Formula, Symmetry, Method, Remark, ΔEf [eV/atom]
tetragonal Al3 Au4 Ti1, "P4/mmm, No. 123", PET-OMat-S (machine-learned potential), -, -0.39
tetragonal Ag1 Ba2 O4 Sc1, "P4/mmm, No. 123", MACE-MPA-0+D3(BJ) (machine-learned potential), -, -2.64
rhombohedral ordered CaHg0.5Zn0.5Se2, "R3m, No. 160", DFT (r2SCAN), -, -1.22
Pd5SnSe2, I4/mmm, optB88-vdW, doubtful: it includes the strain energy of another functional's geometry, -0.35
monoclinic B2 Ba1 Cd1 O6 Sr1, "Cm, No. 8", SCAN+rVV10, -, -2.79
rhombohedral Ag4 Ca1 Sb2, "R-3m, No. 166", r2SCAN+rVV10, -, -0.32
tetragonal Ta7 Ti1, "P4/mmm, No. 123", SevenNet-l3i5 (machine-learned potential), -, 0.03
Sc2AsSe, P4/mmm, TPSS, -, -1.63
monoclinic ordered Zn0.5Cd0.5HOF, "Pm, No. 6", DFT (PBEsol), -, -1.60
orthorhombic Al5 As6 In1, "C222, No. 21", PET-OMat-S+D3(BJ) (machine-learned potential), -, -0.36
Cd2HgZnSe4, Cm, WC, -, -0.49
orthorhombic titanium monotelluride, "Pnma, No. 62", hybrid DFT (HSE06), -, -0.79
rhombohedral Cd4 S5 Te2 Zn3, "R3m, No. 160", TM, doubtful: it includes the strain energy of another functional's geometry, -0.49
tetragonal Hf2 Pt1 Zr1, "P4/mmm, No. 123", hybrid DFT (HSE06), doubtful: it includes the strain energy of another functional's geometry, -0.58
tetragonal Al2 Mg1 Se4, "I-42m, No. 121", MS2, doubtful: it includes the strain energy of another functional's geometry, -1.07
monoclinic Ag1 Ga3 Pd2 Sr3 Zn3, "Cm, No. 8", PET-MAD-S 1.6 (machine-learned potential), -, -0.49
orthorhombic N3 Ta2 V1, "Amm2, No. 38", DFT-LDA, doubtful: it includes the strain energy of another functional's geometry, -1.77
AgCuTl2S4, I-4, PET-OMAD-S (machine-learned potential), -, -0.20
trigonal ordered Rb0.5Cs0.5HgAs, "P-3m1, No. 164", optB88-vdW, doubtful: it includes the strain energy of another functional's geometry, -0.38
triclinic ordered LiAl0.5In0.5Se0.5S1.5, "P1, No. 1", DFT (r2SCAN), -, -1.28
orthorhombic sodium dihydrogen phosphide, "Imm2, No. 44", PET-MAD-S 1.6 (machine-learned potential), -, -0.24
tetragonal Ge1 Ti1, "P4/mmm, No. 123", DFT (PBEsol), -, -0.04
rhombohedral Bi2 Ir1 Li1 O6, "R3, No. 146", r2SCAN+rVV10, -, -1.31
orthorhombic Al4 Ir1 Ni2 Ru1, "Pmm2, No. 25", DFT-LDA, -, -0.78
cubic Bi1 Cl6 Li1 Rb2, "Fm-3m, No. 225", MACE-MPA-0 (machine-learned potential), -, -1.69
Sc3InAl2N6, Pmmm, DFT (PBEsol), -, -1.35
orthorhombic Hf1 O4 Sr2, "Pbam, No. 55", DFT (PBEsol), -, -3.21
tetragonal As2 Au2 Ca1, "I4/mmm, No. 139", r2SCAN+SOC, doubtful: it includes the strain energy of another functional's geometry, -0.42
trigonal C4 Cr1 Hf1 Si2, "P3m1, No. 156", hybrid DFT (HSE06), -, 0.11
cubic Ga1 O1 Sr3, "Pm-3m, No. 221", DFT-LDA, -, -1.52
Sc3Si, P63/mmc, DFT-LDA, doubtful: it includes the strain energy of another functional's geometry, -0.45
orthorhombic Au1 Cu1 La1 Pd1, "Pmmm, No. 47", vdW-DF3-opt1, -, -0.33